Calculated properties

HSE run on monoclinic HfO2 (P21/c), F on O's site next to Nb on Hf's site, in its lowest form at each charge (remark: not checked against measurements) finished: relaxation volume in charge state +1 with the Fermi level at the valence band maximum = -1.3 Å^3, relaxation volume ΔV_rel of the +1 charge state, Fermi energy at the conduction band edge = -1.2 Å^3
r²SCAN+rVV10 run on dried amorphous SiO2, with strained, exposed Si and 1.4 free OH per nm², reaction O-H* + SiH3(NiPr2) → O-SiH3* + HNiPr2 (first ligand exchange), computational cell spanning 1.45 nm^2 (remark: one patch of a glass that a learned potential made) finished: TS bond length of the new H-N bond = 1.07 Å, TS bond length of the new Si-O bond = 2.65 Å, TS bond length of the scissile O-H bond = 1.59 Å, TS bond length of the scissile Si-N bond = 1.85 Å